A (010) slab of TaVO5 (space group P21/m) (thickness t = 9.4 Å) was studied in DFT-PBE, where its electron affinity (EA) equals 5.2 eV.
A neutral Si vacancy in HfSiO4 (space group F-43m) (24-atom cell) was studied in r2SCAN+D3(BJ), where its total magnetization of the cell equals 4 μB and its maximum site-projected spin moment equals 1.097 μB.
Y3GaSc6N10 (space group Pm) was studied in DFT-PBEsol (remark: doubtful: the gap is so narrow that the bands may be inverted), where its electron band mass equals 0.26 m0.
Within PET-OMat-S (machine-learned potential), a Pb_In center in InGaPAs (space group Pmm2) (1-in-8 doping, with -1% equibiaxial strain parallel to (001), a {001} plane of the underlying tetragonal lattice) is found to have a substitution energy E_sub of 1.2 eV.